First-principles data

Zr2TiN3 [Immm] by DFT-PBEsol => lowest optical phonon at the zone centre (negative if imaginary) 168.1 cm⁻¹, electron-phonon coupling constant λ 0.817, electrons' mean free path at 300 K 3.920 nm